Calculated properties

| Compound | Symmetry | Theory | Mean distance from the Ni site to its 2 nearest neighbours [Å] |
|---|---|---|---|
| Ni8SbP2 | C2/m | r2SCAN | 2.206 |